vdW-DF3-opt1 predicts that RbNaZnO2 (space group C2/c) has a volume of 15.6 Å³/atom.